Simulation summary

PBEsol predicts that LuCsCl4 [#166] (remark: doubtful) has a direction-averaged hole mass m_h (harmonic mean) of 2.501 m0.
PBE gives ordered In0.375Ga0.375Al0.25As [#156] ((0001) plane strained biaxially by +1.2%) a cell parameter a of 4.219 angstrom, a cell parameter along the c axis of 27.37 angstrom, a D_calc of 4.750 g cm⁻³, a mean distance to the closest neighbouring atom of 2.542 angstrom, a d_min(Ga–first shell) of 2.507 angstrom and a distance from Ga to its farthest first-shell neighbor of 2.564 angstrom.